Calculated properties

Within r2SCAN molecular dynamics, the recoil ejection of Si from the surface of rearranged form of bare β-Si3N4(0001) (kick along the outward normal to the Si atom, which has 4 Si-N bonds to the surface and lies 0.61 Å below the highest atom, 1.50 nm² cell at 0 K, one trajectory after a recoil of 19.68 eV) is found to have a max. Si restoring force of 7.71 eV/Å, an outward normal displacement of Si at peak force of 0.63 angstrom, a polar angle of the outgoing velocity as the Si comes free of 53 deg, a parallel kinetic energy E_∥ of Si on clearing the surface of 1.41 eV, a lattice kinetic energy as the departing Si atom clears the slab of 1.62 eV and a Δr_max of the slab atoms as the ejected Si comes clear of 1.65 angstrom.